Computed values

short-circuited Pt(111)/Hf0.5Zr0.5O2(111)/Pt(111) capacitor with the film in the ferroelectric Pca2_1 phase, 6 cation planes thick, ordered alloy, fcc Pt strained to fit the film, abrupt single-domain model, polarization counted from cubic fluorite, with Y in place of all the outermost cations and 1/2 O removed for each outermost cation at its top interface, polarized away from the top interface | r²SCAN+rVV10 (remark: not checked against measurements; an electrode reconstructed in the reference capacitor) | ΔΦ_Bn (top interface, vs. stoichiometric interface) 0.98 eV